Calculated properties

## amorphous Si3N4 with 4.3 NH2 and 4.3 NH per nm², bis(ethylcyclopentadienyl)ruthenium adsorbed on a full inhibitor layer of 1,2-ethanedithiol (bound by ethanedithiol + NH2* → C2H5S2* + NH3; 3.4 per nm²), 1.16 nm² cell
transition-state theory on rev-vdW-DF2//r2SCAN+rVV10 results
remark: not checked against measurements; crowded by its periodic images; one patch of a glass that a learned potential made; the reference layer relaxed to a lower form; the slab has a lower form; with estimated vibrations
kB T² d ln k_des/dT for molecular desorption at 250 °C: 0.59 eV
log10 of the molecular desorption rate constant in s⁻¹ at 150 °C: 11.2
log10 of the molecular desorption rate constant in s⁻¹ at 250 °C: 12.6

## clean TiN(100), reaction MoCl5 → MoCl4* + Cl* at a full inhibitor layer of phenol (bound by phenol → C6H5O* + ½ H2; 5.6 per nm²), less one molecule per cell,, 1.78 nm² supercell, gas pressure 10 Pa
transition-state theory on r2SCAN+rVV10 results
remark: not checked against measurements; each molecule is taken to wait as the bound ion; from a constrained structure, not a true saddle; the top may be a constrained point on the way into the layer; with estimated vibrations
log10 of the back-reaction rate constant in s⁻¹ at 400 °C: -8.9
log10 of the reactive sticking coefficient at 400 °C: -4.7

## amorphous HfO2 with 6.7 OH per nm², reaction MoOCl4 → MoOCl3* + Cl*, 1.19 nm² cell
optB88-vdW//r2SCAN+rVV10 results
remark: r2SCAN+rVV10 missed its lab check on barriers; a lower path may exist; a proton moves first, over the path's highest saddle; includes a rearrangement of the surface; one patch of a glass that a learned potential made; other bonds change too
activation barrier relative to the adsorbed state: 0.39 eV

## bare (110) face of tungsten, reaction CH3S* + H2O → MeSH + OH* at a full inhibitor layer of methanethiol (bound by MeSH → CH3S* + ½ H2; 8.1 per nm²), simulation cell cross-section 1.48 nm²
optB88-vdW//r2SCAN+rVV10 results
remark: r2SCAN+rVV10 missed its lab check on layers' densities and losses
reaction energy from the separated reactants to the separated products, with the surface annealed: 0.50 eV

## amorphous SiO2 with 4.1 OH per nm², reaction O-H* + HfCl4 → O-HfCl3* + HCl at a full inhibitor layer of octylphosphonic acid (bound by OctPO3H2 + OH* → PC8H18O3* + H2O; 4.1 per nm²), less one molecule per cell,, 1.45 nm² cell, gas at 10 Pa
transition-state theory on r2SCAN+rVV10 results
remark: not checked against measurements; from a constrained structure, not a true saddle; one patch of a glass that a learned potential made; the reference layer relaxed to a lower form; the slab has a lower form; the top may be a constrained point on the way into the layer; with estimated vibrations
log10(net TOF / s⁻¹) at 150 °C, without competing reactions: 2.0
log10(net TOF / s⁻¹) at 250 °C, without competing reactions: 1.5
log10(net TOF / s⁻¹) at 350 °C, without competing reactions: 1.2

## clean (111) face of CoSi2 exposing a Si-Co-Si triple layer, reaction aniline → C6H6N* + H* (by C-H scission), simulation cell cross-section 1.10 nm²
r2SCAN+rVV10 results
qB(reacting Co, TS) from Bader charge analysis: -0.54 e
qB(reacting Si, TS) from Bader charge analysis: 0.61 e
qB(reacting C, TS) from Bader charge analysis: -0.21 e
qB(reacting H, TS) from Bader charge analysis: -0.19 e

## bare (0001) face of ruthenium, HfCl4 adsorbed on a full inhibitor layer of ethanol (bound by EtOH → C2H5O* + ½ H2; 5.7 per nm²), simulation cell cross-section 1.57 nm²
transition-state theory on optB88-vdW//r2SCAN+rVV10 results
remark: not checked against measurements; it binds more strongly between the inhibitors; with estimated vibrations
log10 of the molecular desorption rate constant in s⁻¹ at 150 °C: 12.2
log10 of the molecular desorption rate constant in s⁻¹ at 250 °C: 13.0

## amorphous TiO2 with 4.1 OH per nm², carrying the product of O-H* + Ru(chd)(CO)3 → O-Ru(CO)3(chd·H)*, reaction Ru(CO)3(chd·H)* + H2 → Ru(CO)2(chd·H)(H2)* + CO, simulation cell cross-section 1.46 nm²
ωB97M-V//r2SCAN+rVV10 results
remark: not checked against measurements; one patch of a glass that a learned potential made
ΔE, separated reactants → adsorbed products: 0.56 eV
reaction energy to the fully separated products, referenced to the separated reactants: 0.73 eV
by-product desorption energy: 0.17 eV

## bare (111) face of copper, dicarbonyl(cyclopentadienyl)(ethyl)ruthenium adsorbed on a full inhibitor layer of aniline (bound by aniline → C6H6N* + ½ H2; 5.4 per nm²), less one molecule per cell,, simulation cell cross-section 1.48 nm²
rev-vdW-DF2//r2SCAN+rVV10 results
remark: not checked against measurements
non-dissociative adsorption energy (negative if bound): -0.51 eV

## bare (111) face of iridium, reaction [C5H14NSi]* + Hf(NMe2)4 → NMe2* + [C5H14NSi]Hf(NMe2)3* (Hf(NMe2)4 = tetrakis(dimethylamido)hafnium) at a full inhibitor layer of (dimethylamino)trimethylsilane (bound by SiMe3(NMe2) → SiC5H14N* + ½ H2; 1.9 per nm²), simulation cell cross-section 1.59 nm²
rev-vdW-DF2//r2SCAN+rVV10 results
remark: not checked against measurements
apparent activation energy relative to the separated reactants: 1.46 eV
activation barrier relative to the adsorbed state: 2.17 eV
ΔE, separated reactants → adsorbed products: 0.83 eV

## clean NiAl(110), full inhibitor layer of butanethiol (bound by BuSH → C4H9S* + ½ H2), 0.92 nm² supercell, coverage of 6.5 molecules/nm²
rev-vdW-DF2//r2SCAN+rVV10 results
remark: r2SCAN+rVV10 missed its lab check on layers' densities and losses
average reaction energy per molecule: -1.16 eV

## bare TaN(100) (cubic, distorted), reaction HfCl4 → HfCl3* + Cl* at a full inhibitor layer of 3-hexyne (bound by hexyne → C6H9* + ½ H2; 3.2 per nm²), simulation cell cross-section 1.54 nm²
r2SCAN+rVV10 results
remark: not checked against measurements; the ideal slab's distortion is peculiar to this cell; the inhibitors move aside, over an unknown barrier
ΔE, separated reactants → adsorbed products: 0.29 eV

## bare (111) face of platinum, reaction C2H3O2* + H2O → AcOH + OH* at a full inhibitor layer of acetic acid (bound by AcOH → C2H3O2* + ½ H2; 7.2 per nm²), 1.67 nm² supercell, gas pressure 10 Pa
transition-state theory on optB88-vdW//r2SCAN+rVV10 results
remark: r2SCAN+rVV10 missed its lab check on layers' densities and losses; a higher saddle may lie on the way
log10 of the back-reaction rate constant in s⁻¹ at 250 °C: 6.5
log10 of the reactive sticking coefficient at 250 °C: -6.4

## amorphous WO3 with 4.1 OH per nm² (a model of tungsten's native oxide), carrying the product of O-H* + Ru(dmbd)(CO)3 → O-Ru(CO)3(dmbd·H)*, reaction Ru(CO)3(dmbd·H)* + H2 → Ru(CO)2(dmbd·H)(H2)* + CO, simulation cell cross-section 1.46 nm²
ωB97M-V//r2SCAN+rVV10 results
remark: not checked against measurements; one patch of a glass that a learned potential made
ΔE, separated reactants → adsorbed products: 0.52 eV
reaction energy to the fully separated products, referenced to the separated reactants: 0.74 eV
by-product desorption energy: 0.22 eV

## bare Mo(110), reaction Mo(CO)6 → Mo(CO)5* + CO* at a full inhibitor layer of 3-hexyne (bound by hexyne → C6H9* + ½ H2; 3.3 per nm²), 1.54 nm² cell
r2SCAN+rVV10 results
remark: not checked against measurements
ΔE, separated reactants → adsorbed products: -0.82 eV

## hydroxylated monoclinic ZrO2(-111), with 4.5 bridging OH per nm², reaction O-H* + Zr(NMe2)4 → O-Zr(NMe2)3* + HNMe2 (Zr(NMe2)4 = tetrakis(dimethylamido)zirconium) at a full inhibitor layer of acetylacetone (enol) (bound by Hacac + OH* → C5H7O2* + H2O; 3.0 per nm²), 1.33 nm² cell, gas at 10 Pa
transition-state theory on r2SCAN+rVV10 results
remark: not checked against measurements; the inhibitors move aside, over an unknown barrier; with estimated vibrations
Arrhenius activation energy referenced to the adsorbed state at 250 °C: 2.58 eV
log10 of the frequency factor for reaction of the adsorbed molecule in s⁻¹ at 250 °C: 6.8
log10 of the forward rate constant from the adsorbed state (s⁻¹) at 250 °C: -18.0
log10 of the back-reaction rate constant in s⁻¹ at 250 °C: 12.7
log10 of the reactive sticking coefficient at 250 °C: -31.6

## bare TiN(100) versus amorphous Si3N4 with 4.3 NH2 and 4.3 NH per nm², initial uptake of TiBr4 with no inhibitor, precursor at 10 Pa
transition-state theory on rev-vdW-DF2//r2SCAN+rVV10 (no better than guessing on published processes) results
remark: this method missed its lab check on sticking probabilities; first steps on ideal surfaces, not a film's selectivity; one patch of a glass that a learned potential made; the slab has a lower form; this approach missed its lab check on selectivity; uptake on TiN(100) may be too high
decades of uptake selectivity, TiN(100) over Si3N4, at 250 °C: 0.7
decades of uptake selectivity, TiN(100) over Si3N4, at 400 °C: 1.5
decades of uptake selectivity, TiN(100) over Si3N4, at 550 °C: 2.0

## model ruthenium native oxide, disordered RuO2 on Ru(0001), OH density 3.8 per nm², reaction Ru(tmm)(CO)3 → Ru(tmm)(CO)2* + CO (Ru(tmm)(CO)3 = tricarbonyl(trimethylenemethane)ruthenium) at a full inhibitor layer of butylphosphonic acid (bound by BuPO3H2 + OH* → PC4H10O3* + H2O; 3.8 per nm²), simulation cell cross-section 1.57 nm²
optB88-vdW//r2SCAN+rVV10 results
remark: not checked against measurements; from a constrained structure, not a true saddle; its electronic state is in doubt; one patch of a glass that a learned potential made
apparent activation energy relative to the separated reactants: 3.39 eV
activation barrier relative to the adsorbed state: 4.26 eV
shift of the transition-state energy by the inhibitor, inhibited less uninhibited surface, each at its best site: 3.09 eV

## amorphous MoO3 with 4.1 OH/nm² (model of the native oxide on Mo), reaction Ru(EtCp)2 → C14H17Ru* + H* (by C-H scission; Ru(EtCp)2 = bis(ethylcyclopentadienyl)ruthenium) at a full inhibitor layer of aniline (bound by aniline + OH* → C6H6N* + H2O; 2.7 per nm²), 1.46 nm² supercell, gas pressure 10 Pa
transition-state theory on optB88-vdW//r2SCAN+rVV10 results
remark: not checked against measurements; from a constrained structure, not a true saddle; one patch of a glass that a learned potential made; the product can fall back, so it assumes a further step that takes 1 s; with estimated vibrations
log10(net TOF / s⁻¹) at 150 °C, without competing reactions: -6.2
log10(net TOF / s⁻¹) at 250 °C, without competing reactions: -7.3
log10(net TOF / s⁻¹) at 350 °C, without competing reactions: -8.3

## amorphous Al2O3 with 7.2×10¹⁴ OH/cm², reaction [C6H6N]* + WOCl4 → Cl* + [C6H6N]WOCl3 at a full inhibitor layer of aniline (bound by aniline + OH* → C6H6N* + H2O; 4.5 per nm²), 1.11 nm² supercell, gas pressure 10 Pa
transition-state theory on rev-vdW-DF2//r2SCAN+rVV10 results
remark: not checked against measurements; from a constrained structure, not a true saddle; one patch of a glass that a learned potential made; the constraint may raise the top; the slab has a lower form; with estimated vibrations
log10(net TOF / s⁻¹) at 250 °C, without competing reactions: -20.4
log10(net TOF / s⁻¹) at 400 °C, without competing reactions: -15.9
log10(net TOF / s⁻¹) at 550 °C, without competing reactions: -13.0

## H/Si(100)-(2×1) at one H per dimer atom, reaction Si-H* + Hf(OiPr)4 → Si-Hf(OiPr)3* + iPrOH (Hf(OiPr)4 = tetraisopropoxohafnium), simulation cell cross-section 2.36 nm²
optB88-vdW//r2SCAN+rVV10 results
remark: r2SCAN+rVV10 missed its lab check on barriers
activation barrier relative to the adsorbed state: 1.16 eV
apparent activation energy relative to the separated reactants: 0.12 eV